PET-OMat-S (machine-learned potential) run on Ta5Ru (C2/m), +1.5% uniaxial strain along [010] finished: cell volume per atom = 17.5 Å^3/atom
PET-OMat-S+D3(BJ) (machine-learned potential) run on ordered ZnS0.5Se0.25Te0.25 (P3m1) finished: cell volume per atom = 22.3 Å^3/atom
r²SCAN+D3(BJ)-ATM run on Ga1 Sc3 Si2 (Immm) finished: cell volume per atom = 18.4 Å^3/atom
DFT (PBEsol) run on Ba2 Bi1 N1 Sr1 (P4/mmm) finished: cell volume per atom = 31.2 Å^3/atom
hybrid DFT (HSE06) run on Hg2Be4S3Se3 (P3m1) finished: cell volume per atom = 19.2 Å^3/atom
DFT (r2SCAN) run on Ba1 Bi1 Cs1 (P4/nmm) finished: cell volume per atom = 55.7 Å^3/atom
DFT (PBEsol) run on Fr2 I6 In1 Y1 (Fm-3m) finished: cell volume per atom = 48.3 Å^3/atom
HSE03 run on Ag8 Ni1 (I4/mmm) finished: cell volume per atom = 16.9 Å^3/atom